LAK on r2SCAN geometries run on InGaZnO4:Sb (R3m, 25% substitution on the Zn site, [Sb] = 3.1×10²¹ cm⁻³), crystal with distinct Ga and Zn layers, neutral supercell doping, frozen undoped r2SCAN lattice, site point group 1, scalar-relativistic (no SOC) (remark: the same calculation in HSE06 missed its lab check; the host is distorted throughout the cell; another form is close in energy, and other methods may prefer it) finished: calculated bandgap shift of the undoped host with the same number of added electrons and a uniform compensating background = 0.034 eV, blue shift of the absorption edge of the undoped host at the same electron concentration in jellium = 2.003 eV, Drude effective mass of the pure host with as many conduction electrons on a homogeneous positive background = 0.644 m_0, unscreened Drude plasma energy with the dopants replaced by jellium at the same free-electron density = 2.56 eV
HSE run on cubic diamond (carbon), Be–vacancy pair (V_C–Be_C), spin magnetic moments of 2 and 1 μB in charge states -2 and -3, respectively (remark: an unsure charge correction; such energies were too low in their lab check) finished: vertical optical emission energy, conduction band to defect, charge -2 before capture = 0.23 eV, E_abs for electron photoemission to the conduction band from q = -3 (vertical) = 0.52 eV, vertical photoluminescence energy for hole capture at charge -3 = 4.77 eV, E_opt (vertical), hole photoionization to the valence band from charge -2 = 5.06 eV
r2SCAN on r2SCAN+rVV10 geometries run on WO3 (amorphous), reaction W-O + NH3 → W-NH2 + H-O of one molecule with one W-O bond, for one 1.94 Å W–O bond chosen for its low-energy transition state, attacked W coordinated by 5 O, leaving O by 2 W, W–O–W angle 105° (remark: barely checked against measurements; a learned potential made the glass; other bonds change too; its cells are open ones, with large voids; probably about 0.2 eV too low, to judge by coupled cluster on molecules; the search is unsure in glasses with a metal; counted from a lower form of the glass) finished: transition state energy ETS (referenced to the free gas and pristine glass) = -0.48 eV
r2SCAN+rVV10 run on amorphous hydrogenated silicon with 10 at.% hydrogen content (simulated as H12Si108), reaction Si-H + H2S → Si-SH + H2 of one molecule with one Si-H bond, at one 1.49 Å bond picked for a low transition state, with the attacked Si bonded to 1 H and 3 Si, and the leaving H to 1 Si, with the molecule beside it, before it reacts (remark: a learned potential made the glass) finished: distance of the departing hydrogen atom from the attacked silicon atom = 1.49 Å, Si–S distance (attacked atom to the molecule's S) = 4.00 Å, S–H distance (S from the molecule, H the transferred atom) = 1.34 Å, H–H distance between the leaving and transferred atoms = 2.17 Å
r2SCAN+rVV10//rev-vdW-DF2 run on dissociation of adsorbed SiBrI3 into adsorbed SiI3 and Br on Mo/Si-terminated tetragonal MoSi2(110) (remark: the same calculation in rev-vdW-DF2 missed its lab check; the barrier may be too low, as DFT didn't follow the whole path) finished: forward barrier Ea,fwd, referenced to the adsorbed reactant = 0.40 eV, saddle-point energy with respect to the gaseous reactant = -2.64 eV
r2SCAN on HSE06 geometries run on monoclinic ZrO2 (space group P21/c), La on Zr's site next to N on O's site, charge -1, spin 1/2, on the O site with 4 Zr at a mean 2.21 Å, about C1 symmetry, nucleus: Zr with 6 O at 2.06 to 2.26 Å and 1 N at 2.28 Å, 2.28 Å from the atom with the most spin (remark: this charge is never the stable one; the isotropic part lacks core polarization; in a test radical the isotropic part was over 25% off the all-electron value) finished: anisotropic component (A∥ − A_iso)/2 of the ⁹¹Zr hyperfine tensor = 0.83 MHz
r2SCAN on HSE06 geometries run on wurtzite GaN (space group P63mc), Tc on Ga's site, charge +2, spin 1, about C3v symmetry, nucleus: Ga with 4 N at 1.93 to 2.03 Å, 3.26 Å from the atom with the most spin, mean of 3 alike finished: nuclear quadrupole coupling constant (NQCC) of gallium-69 = 26.2 MHz, ∫(ρ↑ − ρ↓) dV over the atom's Voronoi cell = 0.013 electrons
r2SCAN on HSE06 geometries run on rutile tin(IV) oxide (space group P4_2/mnm, No. 136), Sb-N pair (Sb_Sn–N_O), charge +1, spin 1/2, about Cs symmetry, nucleus: Sb with 5 O at 1.98 to 2.01 Å and 1 N at 2.07 Å, part of the defect, 2.07 Å from the atom with the most spin finished: CQ(¹²¹Sb) = 118 MHz, ∫(ρ↑ − ρ↓) dV over the atom's Voronoi cell = -0.007 electrons